First-principles data

compound; space group; theory; remark; reciprocal of the direction-averaged inverse hole effective mass [m₀]
ZrO2; P42/nmc; GLLB-SC; doubtful; 2.169
Mg2GeSiO6; Cc; DFT (PBEsol); -; 2.323
La2YAlO6; P3m1; DFT (PBE); -; 3.242
RbCdBr3; P63/mmc; DFT (PBEsol); doubtful; 0.855
NaLaSn2O6; P4/mmm; DFT (PBE); doubtful; 1.911
Ge3Sn3N8; P-6; DFT (PBEsol); doubtful; 1.779
rock-salt AgCl; -; PBE+D3(BJ); -; 0.692
Li2TaNbO6; C2/c; vdW-DF; -; 1.676